Q: What does HISS+SOC give for ordered La2Sc2Se0.5S0.5 (C2/m, monoclinic) (cell parameters taken from La4Al4SeS)?
A: The DOS near E_F (about ±0.2 eV) is 0.629 states/eV per atom.

Task: estimate the OFR2 result for Ta3Cr (P4/mmm) (on the lattice of Ta3W) (remark: doubtful: the cells may be in different spin or electronic states, so their differences needn't come from the stated change).
Answer: DOS near E_F (about ±0.2 eV) 1.324 states/eV per atom and average Fermi velocity 4.027 10⁵ m/s

Q: What does HSE12s+SOC give for Se3 Ta2 (P21/m, monoclinic) (biaxially strained by -2.4% in the (100) plane)?
A: The DOS near E_F (about ±0.2 eV) is 0.271 states/eV per atom.

Task: estimate the LDA result for Ba1 In1 Pt1 Zn1 (R3m, rhombohedral).
Answer: DOS near E_F (about ±0.2 eV) 0.499 states/eV per atom and average Fermi velocity 4.808 10⁵ m/s

Task: estimate the revTPSS result for SnSi7 (P3m1).
Answer: DOS near E_F (about ±0.2 eV) 0.094 states/eV per atom

Task: estimate the HSE06 result for ordered In0.5Al1.5NAs (Cm, monoclinic).
Answer: DOS near E_F (about ±0.2 eV) 0.065 states/eV per atom

Q: What does r²SCAN+SOC give for Co1 Zr3 (Cmcm, orthorhombic) (+0.75% shear, axes [010] and [001])?
A: The DOS near E_F (about ±0.2 eV) is 1.169 states/eV per atom.

Q: What does TM give for Rh1 V1 (Cmmm, orthorhombic) (biaxially strained by +1.5% in the (100) plane)?
A: The DOS near E_F (about ±0.2 eV) is 0.706 states/eV per atom, the average Fermi velocity is 2.651 10⁵ m/s, the energy difference ΔE with respect to the unstrained lattice is 5.655 meV per atom and the average of the two in-plane principal stresses (tension taken as positive) is 4.988 GPa.

Q: What does PBEsol give for C1 Mo3 N3 Ta1 (P3m1, trigonal)?
A: The DOS near E_F (about ±0.2 eV) is 0.585 states/eV per atom.

Q: What does OFR2 give for Cu1 In2 Nb1 (P4/mmm, tetragonal)?
A: The DOS near E_F (about ±0.2 eV) is 0.260 states/eV per atom and the average Fermi velocity is 6.093 10⁵ m/s.

Q: What does LDA give for Ga2 Sn1 Zn2 (P-3m1, trigonal)?
A: The DOS near E_F (about ±0.2 eV) is 0.407 states/eV per atom.

Q: What does PBEsol give for Cs2VI3F (Immm) (+1% uniaxial strain along [010])?
A: The DOS near E_F (about ±0.2 eV) is 0.405 states/eV per atom, the spin polarization ratio near the Fermi energy is 100 %, the max. atomic spin moment m_s is 2.321 μ_B, the energy difference ΔE with respect to the unstrained lattice is 0.304 meV per atom and the σ (uniaxial, tension positive) is 0.371 GPa.

Task: estimate the PBEsol result for B2 Rh2 Y1 (Fddd, orthorhombic) (cell parameters taken from CaRh2B2).
Answer: DOS near E_F (about ±0.2 eV) 0.444 states/eV per atom

Task: estimate the r²SCAN+rVV10 result for In1 Ni4 Zr1 (F-43m, cubic).
Answer: DOS near E_F (about ±0.2 eV) 0.819 states/eV per atom

Q: What does PBEsol give for Ba1 Cu1 Si1 Zn1 (R3m, rhombohedral)?
A: The DOS near E_F (about ±0.2 eV) is 0.595 states/eV per atom, the average Fermi velocity is 4.270 10⁵ m/s, the Voigt–Reuss–Hill shear modulus is 29.79 GPa, the E_Hill is 76.34 GPa, the elastic stiffness coefficient c11 is 127.3 GPa and the elastic stiffness coefficient c12 is 46.30 GPa.

Q: What does PBEsol give for HfZrRh6 (P4/mmm) (on the lattice of HfNbRh6)?
A: The DOS near E_F (about ±0.2 eV) is 0.827 states/eV per atom.

Q: What does OFR2 give for C1 Ti2 (Cmcm, orthorhombic)?
A: The DOS near E_F (about ±0.2 eV) is 0.510 states/eV per atom.

Q: What does LDA (VWN) give for SrAu2 (Fd-3m)?
A: The DOS near E_F (about ±0.2 eV) is 0.670 states/eV per atom.

Task: estimate the PBEsol+SOC result for Cu1 Na1 Se1 (P-6m2, hexagonal).
Answer: DOS near E_F (about ±0.2 eV) 0.044 states/eV per atom

Task: estimate the optB86b-vdW result for MgAuZn (Imma).
Answer: DOS near E_F (about ±0.2 eV) 0.256 states/eV per atom

Q: What does WC give for Cr1 Ru4 Ta3 (Im-3m, cubic)?
A: The DOS near E_F (about ±0.2 eV) is 0.723 states/eV per atom, the spin polarization ratio near the Fermi energy is 44.02 % and the max. atomic spin moment m_s is 2.870 μ_B.

Task: estimate the PBEsol result for Co1 Hf2 V3 (R-3m, rhombohedral).
Answer: DOS near E_F (about ±0.2 eV) 0.818 states/eV per atom, Voigt–Reuss–Hill shear modulus 62.86 GPa, E_Hill 168.7 GPa, elastic stiffness coefficient c11 248.9 GPa, elastic stiffness coefficient c12 123.9 GPa and elastic stiffness coefficient c13 150.7 GPa

Task: estimate the WC result for Au1 Ga2 La3 (P4/mmm, tetragonal).
Answer: DOS near E_F (about ±0.2 eV) 0.997 states/eV per atom

Task: estimate the rev-vdW-DF2 result for Nb2Ta (C2/m).
Answer: DOS near E_F (about ±0.2 eV) 1.444 states/eV per atom and average Fermi velocity 4.638 10⁵ m/s

Q: What does WC+SOC give for Au1 Hf1 Ti2 (P4/mmm, tetragonal) (cell parameters taken from HfZr2Au)?
A: The DOS near E_F (about ±0.2 eV) is 1.225 states/eV per atom and the average Fermi velocity is 1.752 10⁵ m/s.

Task: estimate the optPBE-vdW result for Hf3Ag (P4/mmm).
Answer: DOS near E_F (about ±0.2 eV) 0.847 states/eV per atom

Q: What does SCAN+rVV10 give for V2SiMoC4 (P3m1) (-0.5% biaxial strain in the (0001) plane)?
A: The DOS near E_F (about ±0.2 eV) is 0.448 states/eV per atom, the energy difference ΔE with respect to the unstrained lattice is 0.664 meV per atom and the average of the two in-plane principal stresses (tension taken as positive) is -1.758 GPa.

Task: estimate the HSE06 result for VCr2SiC4 (P3m1).
Answer: DOS near E_F (about ±0.2 eV) 0.258 states/eV per atom, Voigt–Reuss–Hill shear modulus 82.96 GPa, E_Hill 222.4 GPa, elastic stiffness coefficient c11 394.9 GPa, elastic stiffness coefficient c12 225.7 GPa and elastic stiffness coefficient c13 152.2 GPa

Q: What does r²SCAN+D3(BJ)-ATM give for Sc1 Zn6 Zr1 (P-6m2, hexagonal) (cell parameters taken from YZrZn6)?
A: The DOS near E_F (about ±0.2 eV) is 0.430 states/eV per atom.

Q: What does HSE06 give for MgYLa2O (P4/mmm)?
A: The DOS near E_F (about ±0.2 eV) is 0.721 states/eV per atom.

Task: estimate the PBEsol result for MgAuGaSe3 (Cm).
Answer: DOS near E_F (about ±0.2 eV) 0.043 states/eV per atom

Q: What does r²SCAN+rVV10 give for YSc2Ni3 (P4/mmm)?
A: The DOS near E_F (about ±0.2 eV) is 0.646 states/eV per atom.